{"compound": "gas-phase conversion of TaF4I to TaF3I2 via protonolysis by HI with release of HF", "method": "ωB97M-V//ωB97X-D3(BJ)", "remark": "this method missed its lab check on transition metals' reaction enthalpies", "298 K reaction enthalpy [kJ mol⁻¹]": 52.3, "free enthalpy of reaction Δ_rG at 100 °C and 1 bar [kJ mol⁻¹]": 54.9, "free enthalpy of reaction Δ_rG at 200 °C and 1 bar [kJ mol⁻¹]": 55.7, "free enthalpy of reaction Δ_rG at 300 °C and 1 bar [kJ mol⁻¹]": 56.6, "free enthalpy of reaction Δ_rG at 400 °C and 1 bar [kJ mol⁻¹]": 57.5}
{"compound": "gas-phase reaction Hf(CH3O)(MeCp)2(CH3) + cyclo[OSiH2OSiH2OSiH2] → Hf(OSiH2OSiH2OSiH2(cyclo[C(CH3)CHCHCHCH]))(CH3O)(MeCp)(CH3)", "system": "second reactant: a molecular model of a siloxane ring of three Si; surface modeled: silica", "method": "r²SCAN-D4//ωB97X-D3(BJ)", "remark": "not checked against measurements", "298 K reaction enthalpy [kJ mol⁻¹]": 34.9}
{"compound": "the gas-phase silylation W((CH3)3CN)2(N(CH3)2)2 + Si2H6 → W((CH3)3CN)2(N(CH3)2)(SiH3) + SiH3N(CH3)2", "method": "r²SCAN-D4//ωB97X-D3(BJ)", "remark": "not checked against measurements", "298 K reaction enthalpy [kJ mol⁻¹]": 3.4}
{"compound": "formation of Al(CH2)(CH3)Cl and CHF3 from Al(CH3)2Cl and CF3 via gas-phase abstraction", "method": "r²SCAN-D4//ωB97X-D3(BJ)", "298 K reaction enthalpy [kJ mol⁻¹]": -23.6}